First-principles data

Compound; System; Method; Remark; ¹⁷O quadrupolar coupling constant C_Q [MHz]; Quadrupolar asymmetry
amorphous Ga-Zn oxide (Ga:Zn = 1:5); "O atom (bonded to 4 Zn; 2.74 Å from the defect) at interstitial H (charge +1; as a hydroxyl; nearest metals Zn at 2.4 Å, Zn at 2.4 Å, Zn at 2.6 Å, Zn at 2.8 Å and Zn at 2.8 Å)"; r2SCAN; "such values missed their lab check; a learned potential made the glass; includes a lasting rearrangement of the glass"; 2.42; 0.85